Calculated properties

Li2Ba2AgAsTe2 (P-3m1, trigonal) by r2SCAN+rVV10 => total magnetic moment per atom 0.00 μB/atom
TlS2 (I4/mcm, tetragonal) by r2SCAN+rVV10 => total magnetic moment per atom 0.00 μB/atom
rocksaline MgWN2 by r2SCAN+rVV10 => total magnetic moment per atom 0.00 μB/atom
CuNi2O4 (Fd-3m, cubic) by r2SCAN => total magnetic moment per atom 0.14 μB/atom
LaInO3 (R3c, rhombohedral) by r2SCAN => total magnetic moment per atom 0.00 μB/atom
ScCu4Cd (F-43m, cubic) by r2SCAN => total magnetic moment per atom 0.00 μB/atom
FrLi2Al6Sb3Te6 (P-4m2, tetragonal) by r2SCAN => total magnetic moment per atom 0.00 μB/atom
Ca5Sn2As6 (P2/m, monoclinic) by r2SCAN => total magnetic moment per atom 0.00 μB/atom
PtV2O6 (C2/c) by r2SCAN => total magnetic moment per atom 0.00 μB/atom
NaMn7Ir6As (P4/nmm, tetragonal) by r2SCAN => total magnetic moment per atom 0.00 μB/atom
AlTh2GeTe2 (Immm, orthorhombic) by r2SCAN => total magnetic moment per atom 0.00 μB/atom
LiReN2 (P6_3/mmc, hexagonal) by HSE06 => total magnetic moment per atom 0.00 μB/atom
Li2Sc2Zr5N8 (P-3m1, trigonal) by r2SCAN => total magnetic moment per atom 0.00 μB/atom
Sc2ReSi2 (P4/mbm, tetragonal) by r2SCAN => total magnetic moment per atom 0.00 μB/atom
CuGeSbTe (P3m1, trigonal) by r2SCAN+rVV10 => total magnetic moment per atom 0.00 μB/atom
ZnInGa2As3Te (Pmn2_1, orthorhombic) by r2SCAN+rVV10 => total magnetic moment per atom 0.00 μB/atom
HfRh2Pt6 (P-31m, trigonal) by r2SCAN => total magnetic moment per atom 0.00 μB/atom
V4WMo3O22 (P1, triclinic) by r2SCAN => total magnetic moment per atom 0.00 μB/atom
Nd2SmPa3O12 (Fddd) by r2SCAN (remark: 4f moments left out) => total magnetic moment per atom 0.00 μB/atom
Mn10RhPd33I2 (Amm2, orthorhombic) by r2SCAN (remark: the magnetic order is undecided) => total magnetic moment per atom 0.01 μB/atom
KSc3O4 (R-3m) by PBEsol => total magnetic moment per atom 0.00 μB/atom
TaNbO5 (Cm, monoclinic) by r2SCAN+rVV10 => total magnetic moment per atom 0.00 μB/atom
Bi26MnThAsSe18S2 (P1) by r2SCAN+rVV10 (remark: the magnetic order is undecided) => total magnetic moment per atom 0.10 μB/atom
NaTiS4 (C2/c, monoclinic) by r2SCAN+rVV10 => total magnetic moment per atom 0.00 μB/atom